When TaRe2Si (space group Fm-3m) is calculated with r2SCAN meta-GGA, the magnetic moment per atom is 0.0 μB/atom. When Zr4C3N (space group P63/mmc) is calculated with r2SCAN meta-GGA, the density is 6.63 g/cm3, the energy above the convex hull of competing phases is 86 meV per atom, the E$_{coh}$ is 7.49 eV/atom and the density of states at the Fermi level is 0.13 per eV per atom. When ordered K$_{0.5}$Na$_{0.5}$N$_3$ (space group P2/m) is calculated with PBE0, the calculated lowest direct bandgap is 6.53 eV and the density is 1.77 g/cm3. When Cs2GaSbBr6 (space group Fm-3m) is calculated with rev-vdW-DF2, the heat of formation is -1.2 eV/atom. When CsCaBi (space group Pnma) is calculated with r2SCAN meta-GGA, the density is 5.04 g/cm3, the energy above the convex hull of competing phases is 67 meV per atom and the E$_{coh}$ is 2.54 eV/atom. When Zn$_2$Fe$_3$O$_8$ (space group R-3m) is calculated with r²SCAN+U, the heat of formation is -1.4 eV/atom. When MnNiP (space group P-62m) is calculated with DFT (PBE), the magnetic moment per atom is 0.0 μB/atom. When WOs$_2$ (space group I4/mmm) is calculated with DFT (PBE), the density is 20.87 g/cm3, the energy above the convex hull of competing phases is 164 meV per atom, the E$_{coh}$ is 8.29 eV/atom and the density of states at the Fermi level is 1.09 per eV per atom. We ran r²SCAN+U+rVV10 on MnReBr$_6$ (space group Imm2) and found that its maximum local moment m$_{max}$ is 4.45 μB, its saturation magnetization is 0.00 T and its FM stabilisation energy against the most favourable competing order is -32 meV per magnetic atom. We ran r²SCAN+rVV10 on KMnHO (space group Cmce) and found that its cell volume per atom is 15 Å³ per atom. We ran r2SCAN meta-GGA on MoOs$_2$B (space group P-6m2) and found that its calculated bandgap energy is 0.0 eV. When K$_2$U$_3$O$_9$ (space group P4mm) is calculated with r2SCAN meta-GGA, the heat of formation is -3.2 eV/atom. We ran HSEsol on CsKPbCl$_6$ (space group F-43m) and found that its calculated bandgap energy is 2.6 eV. When ordered InSb$_{0.25}$As$_{0.75}$ (space group P-43m) is calculated with r²SCAN+rVV10, the magnetic moment per atom is 0.0 μB/atom. We ran r2SCAN meta-GGA on Cs$_2$KOsO$_6$ (space group Fmm2) and found that its density is 5.25 g/cm3 and its E$_{coh}$ is 4.18 eV/atom. We ran r2SCAN meta-GGA on Mn$_4$Zn$_3$Ga (space group P4/mmm) and found that its density is 7.14 g/cm3, its energy above the convex hull of competing phases is 2 meV per atom, its E$_{coh}$ is 2.66 eV/atom and its density of states at the Fermi level is 0.23 per eV per atom. When LiYS$_2$ (space group Pnma) is calculated with r2SCAN meta-GGA, the density is 3.23 g/cm3, the energy above the convex hull of competing phases is 18 meV per atom and the E$_{coh}$ is 5.00 eV/atom. We ran DFT (PBEsol) on RuReO4 (space group Pc) and found that its heat of formation is -1.4 eV/atom. We ran DFT (PBE) on LaNiAs (space group P-6m2) and found that its heat of formation is -1.1 eV/atom. We ran HSE06 hybrid DFT on LiScTiO$_4$ (space group Cm) and found that its calculated bandgap energy is 3.9 eV. We ran a study of an altermagnet's splitting in HSE06 (with r²SCAN+U's k-mesh correction) on NiSb$_2$O$_4$ (space group P4$_2$/mbc) (remark: from a coarse k-mesh) and found that its average altermagnetic spin splitting (HSE06) is 0.030 eV. When sodium trifluoroberyllate (space group P2$_1$/c) is calculated with HSE06 hybrid DFT, the calculated lowest direct bandgap is 9.66 eV. When Pb$_2$TiSnO$_6$ (space group P4mm) is calculated with HSE06 hybrid DFT, the heat of formation is -1.9 eV/atom. When CoGeO3 (space group R-3) is calculated with r²SCAN+U, the calculated lowest direct bandgap is 3.16 eV. We ran r²SCAN+U+rVV10 on NiMn$_2$Cl$_6$ (space group P2/m) and found that its calculated bandgap energy is 2.2 eV. We ran r2SCAN meta-GGA on Ta2WRu5B2 (space group P4/mbm) and found that its cell volume per atom is 13 Å³ per atom. When SmSI-type hafnium nitride chloride is calculated with r²SCAN+rVV10, the density is 7.47 g/cm3, the energy above the convex hull of competing phases is -158 meV per atom and the E$_{coh}$ is 6.48 eV/atom. We ran r2SCAN meta-GGA on NiV$_3$S$_6$ (space group C2/c) and found that its magnetic moment per atom is 0.3 μB/atom. We ran DD-r²SCANH with spin-orbit coupling on RhPS (space group P2$_1$3) and found that its calculated bandgap energy is 2.0 eV. We ran DFT (PBE) on Rh$_3$Sn (space group Pmmn) and found that its cell volume per atom is 16 Å³ per atom. When ThMn$_2$AlGe (space group P4/nmm) is calculated with r2SCAN meta-GGA, the magnetic moment per atom is 0.0 μB/atom. When calcium fluoroberyllate (space group Cmcm) is calculated with DFT (PBE), the heat of formation is -3.6 eV/atom.